Computed values

AuSn2Sb in #166, neutral gold antisite on the tin site, 28-atom supercell, referenced to the pure elements; PBEsol; formation energy: 0.33 eV
ordered TaW0.75Mo0.25 in #47, neutral tantalum-site vacancy (next to 8 W), 32-atom supercell, referenced to the pure elements; rev-vdW-DF2 (remark: doubtful: it includes the strain energy of another functional's geometry); formation energy: 5.01 eV
Mo3VS4Te4 in #44, neutral tellurium antisite on the molybdenum site (3-fold site), 24-atom supercell, referenced to the pure elements; LDA (remark: doubtful: it includes the strain energy of another functional's geometry); formation energy: 4.22 eV
Ga3AlP2Sb2 in #6, neutral gallium-site vacancy (site 1 of 3), 32-atom supercell, referenced to the pure elements; HSE06 (remark: doubtful: it includes the strain energy of another functional's geometry); formation energy: 2.66 eV
YScIrNi in #216, neutral iridium antisite on the yttrium site, 32-atom supercell, referenced to the pure elements; HSE06 (remark: doubtful: it includes the strain energy of another functional's geometry); formation energy: 1.96 eV
TaW5Mo2 in #139, neutral molybdenum antisite on the tungsten site (next to 8 W), 32-atom supercell, referenced to the pure elements; r²SCAN+SOC; formation energy: 0.03 eV
GaAlBP3 in #156, neutral boron antisite on the phosphorus site (site 2 of 6), 48-atom supercell, referenced to the pure elements; SevenNet-l3i5+D3(BJ) (machine-learned potential); formation energy: 2.62 eV
kesterite Cu2ZnSnS4, neutral copper-site vacancy (site 2 of 2), 32-atom supercell, referenced to the pure elements; r²SCAN; formation energy: 0.89 eV